Simulation summary

ScTaInC (P-6m2) by GGA-PBE -> DOS within ~0.4 eV of EF 0.356 states/eV per atom
AuAgIn (F-43m) by AM05 (remark: doubtful) -> DOS within ~0.4 eV of EF 0.357 states/eV per atom